We ran optB86b-vdW on r2SCAN geometries on Pd on Zr's site in ZrSi2 in Cmcm (remark: not checked against measurements) and found that its defect formation energy of dissolved Pd, chemical potentials fixed by bulk Pd and bulk Zr is 2.59 eV. When an O atom (bonded to 2 Si at 1.60 to 1.68 Å with an angle of 124°; 3.2 Å from the defect's centre; 4.3 Å into the amorphous SiO2 from the interface) at a Si dangling bond (backed by two O and one Si) with added O (charge -1; 1.8 Å into the amorphous SiO2 from the interface) in a stack of SiO2-on-silicon system with (110) substrate orientation is calculated with r2SCAN ΔSCF on HSE06 geometries (remark: atoms' shifts narrowly missed their lab check; one small model of the interface), the ΔBE (O 1s, same atom, with defect minus without) is -1.50 eV. We ran rev-vdW-DF2 on the band of the O-H stretch of hydrogen-bonded OH bonded to two Hf (one mode per cell) at the reacting site after the step N-H* + SiMe3(NMe2) → N-SiMe3* + HNMe2 on aminated monoclinic HfO2(001) with 3.8 bridging NH2 and 3.8 bridging OH per square nanometre (cell covering 1.1 square nanometres) (remark: the product may have lower forms) and found that its average length of the stretching bonds is 1.015 Å. When planar-constrained hexagonal h-GaN with 16.7% of the cations replaced by Be and 16.7% by Ti (σ = 0, single SQS configuration, Ga32Be8Ti8N48) is calculated with DFT-LDA (remark: not checked against measurements), the energy relative to the wurtzite phase is 298.4 meV per formula unit. When gaseous PO(OH) (name: hydroxooxophosphorus) is calculated with binary-encounter-Bethe (BEB) theory on G0W0 levels//ωB97X-D3(BJ) (remark: not checked against measurements), the total electron-impact ionization cross section at 100 eV is 6.30 Å², the total electron-impact ionization cross section at 200 eV is 5.28 Å², the total electron-impact ionization cross section at 500 eV is 3.23 Å² and the total electron-impact ionization cross section at 1000 eV is 1.99 Å². When thermal ALD of Ni2Si on Ni-terminated δ-Ni2Si(100) (axes b < a < c) from Ni(Me-amd)2, then SiH2Cl2 (doses: 10 Pa for 2 s then 100 Pa for 10 s, with 5 s purges, Me-amd: N,N'-dimethylacetamidinate) is calculated with a mean-field microkinetic model on optB88-vdW//rev-vdW-DF2 (worse than guessing on published processes) (remark: this model missed its lab check; growth from the precursor alone may be false; the precursor already loosens a ligand as it lands; the model has no sink for the precursor's carbon, so any that stays limits growth; some by-products' volatility is assumed; unlimited, CVD-like growth from an endless supply of gas, off the film's composition), the net areal density of Ni atoms added per cycle at 100 °C is 500 atoms/nm² and the net areal density of Si atoms added per cycle at 100 °C is 500 atoms/nm². We ran one-shot HSE06 on r2SCAN+rVV10 orbitals and geometries on a free-standing (110) film of 8 cation layers cut from cubic (fluorite, Fm-3m) CeO2 (with 2 HCl taken up on each face per 42 Å² cell) (remark: not checked against measurements) and found that its γ_surf (mean of both faces, relative to the crystal and free HCl at 0 K) is -0.1 J/m², its relative energy with respect to bulk fluorite (Fm-3m) and gas-phase HCl at 0 K is -25.6 meV per cation and its adsorption energy per HCl relative to the bare film (negative if favorable) is -1.613 eV. When the band of the bend of OH bonded to Ti (mixed with the torsion of OH bonded to Ti; the highest in wavenumber of 4 such; 2 modes per cell) on anatase TiO2(001) with a terminal OH density of 4.7 nm⁻² (cell covering 1.3 square nanometres) is calculated with r2SCAN+rVV10 (remark: such values missed their lab check in r2SCAN+rVV10; the real surface's full reconstruction is left out), the ν̃_harm of the band's lowest-wavenumber component is 981 1/cm and the harmonic wavenumber of the highest mode in the band is 990 1/cm. When the aqueous cleavage of the Si-N bond of Si(OH)3-NH2 (a cluster model of silicon nitride) by HF (4 further explicit waters, etchant at 1 mol/L, associative path) is calculated with LC-ωPBE-D3(BJ)/SMD//B3LYP-D4 (remark: this method missed its lab check), the free energy of the pre-reaction complex with respect to the isolated reactants at 25 °C is 0.4 kJ/mol, the G_rel of the 1st TS (forming Si–F bond, 25 °C, zero at separated reactants) is 14.3 kJ/mol, the ΔG(INT) vs. separated reactants (adduct, 25 °C) is -37.6 kJ/mol, the Gibbs energy of the Si–N cleavage transition state (TS2) at 25 °C measured from the reactants at infinite separation is -14.8 kJ/mol and the Gibbs free energy change from the separated reactants to the product complex at 25 °C is -39.1 kJ/mol. We ran ωB97M-V/SMD//B3LYP-D4 on SiF3-OSi(OH)3 + H3O⁺ (aq), TS3 of acid hydrolysis of Si-O, SiO2 cluster model (1 further explicit water, etchant at 1 mol/L, associative path; at this point: Si-O breaks) and found that its bond order (Wiberg) of the Si–O linkage to the departing fragment is 0.26, its IAO partial charge of the central Si is 2.08 e and its charge of the departing O atom in the intrinsic atomic orbital basis is -0.84 e. When the reaction Ge-H* + Zr(NMe2)4 → Ge-Zr(NMe2)3* + HNMe2 (ligand exchange on a hydrogen-ended surface) on H-terminated Ge(100)-(2×1) with one H per dimer atom (cell cross-section 1.28 nm² parallel to the surface) is calculated with transition-state theory on r2SCAN+rVV10 (remark: not checked against measurements), the log10(k/s⁻¹) from the adsorbed state at 100 °C is 9.7, the log10(k/s⁻¹) from the adsorbed state at 200 °C is 10.3, the log10(k/s⁻¹) from the adsorbed state at 300 °C is 10.7 and the log10(k/s⁻¹) from the adsorbed state at 400 °C is 11.0. When an In atom (bonded to 5 O; 2.98 Å from the defect) at interstitial H (charge -1; as H on metal; nearest metals Zn at 1.6 Å, In at 2.1 Å, In at 2.6 Å, In at 3.0 Å and In at 3.4 Å) in amorphous In-Ga-Zn oxide (In:Ga:Zn = 2:1:2) is calculated with r2SCAN meta-GGA (remark: such values missed their lab check, which had only other elements; a learned potential made the glass; usually not the lowest form at this charge), the C_Q(¹¹⁵In) is 179 MHz and the electric field gradient asymmetry parameter is 0.87. When the gas-phase dissociative ionization e⁻ + Mo(vtms)(CO)4 → Mo(vtms)(CO)3⁺ + CO + 2 e⁻ (vtms: vinyltrimethylsilane) is calculated with PBE0-D3(BJ)//ωB97X-D3(BJ) (remark: not checked against measurements; a structure keeps a stray imaginary mode), the thermochemical onset at 0 K is 8.52 eV. When the (Si(N) + Al(Si)) complex in β-silicon nitride (charge +1, spin 1/2, on the N site with 3 Si at a mean 1.73 Å, about C1 symmetry, nucleus: Si with 1 N at 1.92 Å, 2 Si at 2.21 Å and 1 Al at 2.49 Å, part of the defect and with the most spin) is calculated with PBEsol on HSE06 geometries (remark: this charge is never the stable one; the isotropic part lacks core polarization), the ²⁹Si Fermi contact term is -232 MHz and the ²⁹Si anisotropic hyperfine parameter b (with A∥ = a + 2b) is -67.1 MHz. We ran PBE0-D3(BJ)//ωB97X-D3(BJ) on the product complex of the gas-phase protolysis RhCp(CO)2 + HBr → RhBr(CO)2 + CpH (multiplicity = 1) (remark: not checked against measurements) and found that its H − H(separated reactants) at 298 K is -38.2 kJ/mol. We ran r2SCAN meta-GGA on substitutional Ti on the Al site at the NiAl(110)/Ru(0001) coincidence interface (substitution on the most open Al site at one solute atom per 0.93 nm², 8:15 surface-cell supercell, twisted 30°, Ru strained by -0.2% and -2.2%) (remark: not checked against measurements; an idealized interface, with no sites tried inside the Ru) and found that its segregation energy E_seg (zero: solute substituting in bulk NiAl, negative: bound) is -0.35 eV.